## Na4InBr5 [I4/m], (001) surface, 12.2 Å film
r2SCAN results
surface formation energy: 0.10 J m⁻²